First-principles data

borophosphosilicate glass with three B and two P to 14 Si (modelled as Si28B6P4O75), reaction Si-O + HCl → Si-Cl + H-O of one molecule with one Si-O bond, at one 1.61 Å bond picked for a low transition state, with the attacked Si bonded to 4 O, and the leaving O to 2 Si at an angle of 140° to the bond by r2SCAN+rVV10 (remark: the glass is a bond-switching model) => zero-point shift in the energy of the molecular precursor state at the bond (free gas and empty glass as reference) 0.07 eV
amorphous La2Si2O7, reaction La-O + H2S → La-SH + H-O of one molecule with one La-O bond, at one 2.64 Å bond picked for a low transition state and for a low product, with the attacked La bonded to 9 O, and the leaving O to 3 La at angles of 95° and 138° to the bond by r2SCAN+rVV10 (remark: a learned potential made the glass; other bonds change too) => zero-point shift in the energy of the molecular precursor state at the bond (free gas and empty glass as reference) 0.09 eV
Zn₂SiO₄ with an amorphous structure, reaction Si-O + NH3 → Si-NH2 + H-O of one molecule with one Si-O bond, at one 1.63 Å bond picked for a low transition state, with the attacked Si bonded to 4 O, and the leaving O to 1 Si and 2 Zn at angles of 112° and 141° to the bond by r2SCAN+rVV10 (remark: a learned potential made the glass; other bonds change too; includes a lasting rearrangement of the glass) => zero-point shift in the energy of the molecular precursor state at the bond (free gas and empty glass as reference) 0.17 eV